compound; case; method; potential energy gain after 6.53 fs [eV]; potential energy gain after 14.99 fs [eV]; potential energy gain after 26.75 fs [eV]; potential energy gain after 40.36 fs [eV]; potential energy gain after 61.36 fs [eV]
bare rutile SnO2(110); recoil ejection of O from the surface, 6.169 eV O recoil perpendicular to and away from the surface, outermost site, 2 O–Sn surface bonds, cell area 1.29 nm², 0 K, one run; r2SCAN molecular dynamics; 1.65; 3.75; 4.81; 5.38; 5.41